First-principles data

HSEsol predicts that the (100) facet of tetragonal Mg2CuInS4 (magnesium copper indium sulfide) in I-42m, #121 (thickness t = 8.4 Å) has an ionization potential (IP) of 5.83 eV.